Calculated properties

- KGeBrF2 (P2_1): r2SCAN+rVV10 crystal density 3.14 g/cc, energy relative to competing phases 98 meV per atom, E_coh per atom 3.77 eV atom⁻¹
- LiZnI5 (C2): r2SCAN meta-GGA crystal density 3.72 g/cc, E_coh per atom 1.98 eV atom⁻¹
- K3Nb3O6(BO3)2 (P31m): r2SCAN meta-GGA crystal density 3.82 g/cc, energy relative to competing phases -12 meV per atom, E_coh per atom 6.16 eV atom⁻¹
- lanthanum copper oxysulfide (P4/nmm): r2SCAN+rVV10 crystal density 6.25 g/cc, energy relative to competing phases -29 meV per atom, E_coh per atom 5.87 eV atom⁻¹; vs measured: density 6.14 g/cm³ (measured density)
- MoAs (I41md): r2SCAN+rVV10 crystal density 8.83 g/cc, E_coh per atom 4.79 eV atom⁻¹, DOS at E_F 0.656 per eV per atom
- La2Mg2BeSi3 (Amm2): r2SCAN meta-GGA crystal density 4.12 g/cc, energy relative to competing phases 4 meV per atom, E_coh per atom 4.20 eV atom⁻¹, DOS at E_F 0.31 per eV per atom
- TiWP2 (P6_3/mmc): DFT (PBEsol) crystal density 8.46 g/cc, DOS at E_F 0.42 per eV per atom
- (HF)3(NF3) (R3): r2SCAN+D3 crystal density 1.94 g/cc, energy relative to competing phases 49 meV per atom
- GaOF (P4_12_12): r2SCAN+D4 crystal density 5.31 g/cc
- HfZr2N4 (R-3m): r2SCAN+rVV10 crystal density 8.15 g/cc, energy relative to competing phases 69 meV per atom, E_coh per atom 7.24 eV atom⁻¹
- Cu2SnTe3 (Imm2): r2SCAN+rVV10 crystal density 6.16 g/cc, energy relative to competing phases 18 meV per atom, E_coh per atom 3.36 eV atom⁻¹, DOS at E_F 0.07 per eV per atom; vs measured: Cu2SnTe3 (cubic, F-43m): density 6.29 g/cm³ (X-ray density, X-ray diffraction)
- RbAuTe (Pmma): r2SCAN meta-GGA crystal density 6.12 g/cc, E_coh per atom 2.94 eV atom⁻¹